First-principles data

According to DFT-PBEsol, a niobium dopant on a cadmium site in černýite (Cu2CdSnS4) (on 1 of 4 sublattice sites) has a substitution energy of 0.43 eV. According to SCAN+rVV10, a germanium dopant on an indium site in Hf4ZnInC2 in P-6m2 (on 1 of 4 sublattice sites) (remark: doubtful: it includes the strain energy of another functional's geometry) has a substitution energy of -0.18 eV. According to BEEF-vdW, a lead dopant on a manganese site in MnCo2Al in Fm-3m (on 1 of 8 sublattice sites) has a substitution energy of 2.79 eV. According to DFT (r2SCAN), Ru substituting for Fe in ZrTiFe2Ir2Al2 in P-4m2 (1 in 8) has a substitution energy of -1.20 eV. At the SOGGA level, Fe substituting for Ni in Ni3In in P63/mmc (1 in 18) (remark: doubtful: it includes the strain energy of another functional's geometry) shows a substitution energy of 0.25 eV. At the hybrid DFT (HSE06) level, a gold dopant on a palladium site in CaYRhPd in F-43m (on 1 of 8 sublattice sites) (remark: doubtful: it includes the strain energy of another functional's geometry) shows a substitution energy of 0.28 eV. At the hybrid DFT (HSE06) level, Si substituting for As (site 2 of 5) in InAl5As5Sb in Pm (1 in 20) (remark: doubtful: it includes the strain energy of another functional's geometry) shows a substitution energy of 2.12 eV. At the WC level, a bismuth dopant on a platinum site in pyrite-type PtN2 (on 1 of 8 sublattice sites) (remark: doubtful: it includes the strain energy of another functional's geometry) shows a substitution energy of 3.90 eV. According to DFT (r2SCAN), Co substituting for Mg in MgY2N in P63/mmc (1 in 8) (remark: doubtful: the cells may be in different spin or electronic states, so their differences needn't come from the stated change) has a substitution energy of 1.01 eV. According to PET-MAD-S 1.6 (machine-learned potential), Ba substituting for Sr in Sr2MgAg in Fm-3m (1 in 16) has a substitution energy of 0.01 eV. According to BEEF-vdW, a platinum dopant on a copper site in CuF3 in Im-3 (on 1 of 8 sublattice sites) (remark: doubtful) has a substitution energy of -1.00 eV. At the DFT (r2SCAN) level, a tantalum dopant on a titanium site in TiNbCo4Al2 in P-4m2 (on 1 of 4 sublattice sites) shows a substitution energy of 0.65 eV. At the SevenNet-0 (machine-learned potential) level, a ruthenium dopant on an iron site in FePt6Cu in P4/mmm (on 1 of 4 sublattice sites) shows a substitution energy of 1.04 eV. At the DFT-PBEsol level, a lead dopant on a tin site in ζ-Cu10Sn3 in P63/m (on 1 of 6 sublattice sites) shows a substitution energy of 0.91 eV. According to hybrid DFT (HSE06), a molybdenum dopant on a nickel site in PdNiGe in P4/nmm (on 1 of 8 sublattice sites) has a substitution energy of 2.77 eV. According to r2SCAN+rVV10, Fe substituting for Hf (13-fold site) in Hf3Te2 in I4/mmm (1 in 15) (remark: doubtful) has a substitution energy of 1.84 eV.